Simulation summary

Compound & Case & Method & Remark & Initial-state O 1s binding-energy shift (relative to its element's mean in the defect-free film) [eV] & Initial-state O 1s binding-energy shift (relative to the same atom without the defect) [eV] \\
\hline
low-density non-crystalline InGaZnO₄ (mass density 5.53 g/cm³) & O atom (bonded to 1 In and 2 Ga; 3.18 Å from the defect) at interstitial H (charge +1; as a hydroxyl; nearest metals Zn at 2.3 Å, Ga at 2.5 Å, In at 2.6 Å, Zn at 2.8 Å and In at 2.9 Å) & r²SCAN & not checked against measurements; a learned potential made the glass; without the cell's charged background, about 0.2 eV higher per unit of positive charge; with the core hole its sign may differ & 0.49 & 0.18 \\